Simulation summary

* monoclinic Cl6MgMnRb (No. 5), (1 0 0) slab, 9.8 Å film: HSE specific surface energy 0.12 J/m2